First-principles data

PBEsol ΔSCF on r2SCAN+rVV10 geometries gives a C atom (in C12H16HfN; bonded to 3 H and C; one of 2 alike) of the adsorbed product of the step O-Hf(MeCp)2(OMe)* + NH3 → O-Hf(MeCp)2(NH2)* + MeOH (earlier: Hf(MeCp)2Me(OMe) binds at O-H and loses Me as CH4) on (101)-oriented α-cristobalite SiO$_{2}$ with a single-silanol surface concentration of 4.9 × 10¹⁴ cm⁻² (coverage 0.61 per nm²) (remark: not checked against measurements; the product may have lower forms) a core-level C 1s binding-energy shift (relative to C bonded to 3 H and C in gaseous Hf(MeCp)2Me(OMe)) of 0.28 eV.
PBEsol ΔSCF on r2SCAN+rVV10 geometries gives a C atom (bonded to H and C, and to O of the surface) of intact adsorbed C2H2 on OH-terminated m-HfO$_{2}$($\bar{1}$11) (terminal OH: 2.3 nm⁻², bridging OH: 2.3 nm⁻²) (coverage 0.76 per nm²) (remark: not checked against measurements; a bond of the surface opens) a chemical shift ΔE$_{b}$ of the C 1s photoelectron line, referred to C attached to H and a second C in gas-phase C$_{2}$H$_{2}$ of -0.96 eV.